DFT results

PBEsol run on GeSi4C [P3m1, No. 156], In_Ge, (0001) biaxial strain ε∥ = -2% (ordered-cell indexing), 1 of 4 sublattice sites finished: unit cell dimension a = 3.540 Å, lattice parameter c = 9.327 Å, doped-site bond distance d_avg, averaged over the 4 nearest neighbours = 2.512 Å, ΔV_atom/V_atom = 1.908 %
PBE run on α-calcium fluoride, Ag_Ca, 1 out of 8 finished: total spin magnetic moment of the cell = 1 μB, largest local magnetic moment (spin contribution) = 0.570 μB